{"compound": "FeSn₄", "space_group": "I4/mmm", "method": "HSE06", "density of states N(E) averaged over approximately EF ± 0.4 eV [states/eV per atom]": 0.277, "maximum phonon frequency at Γ (simulation cell) [cm⁻¹]": 238.6}
{"compound": "Mo₂Ge", "space_group": "P3̄1m", "method": "LAK", "density of states N(E) averaged over approximately EF ± 0.4 eV [states/eV per atom]": 0.495}
{"compound": "MgCuPtZn₃", "space_group": "Amm2", "method": "WC", "density of states N(E) averaged over approximately EF ± 0.4 eV [states/eV per atom]": 0.353}
{"compound": "LaSn", "space_group": "P2₁/m", "method": "LAK", "density of states N(E) averaged over approximately EF ± 0.4 eV [states/eV per atom]": 0.679}